Calculated properties

Crystal  Symmetry  Theory  mh* (∥ a) [m_e]  Hole effective mass along [001] [m_e]  Effective hole mass parallel to b [m_e]
K2Cd3Te4  #62  r2SCAN+rVV10  1.1  1.7  1.7